DFT results

We ran evGW@r2SCAN on InAl3P2Sb2 (#35) and found that its calculated band gap Eg is 1.2 eV.
When Ca2Ni3As (#166) is calculated with DFT-HSE06, the calculated band gap Eg is 0.0 eV.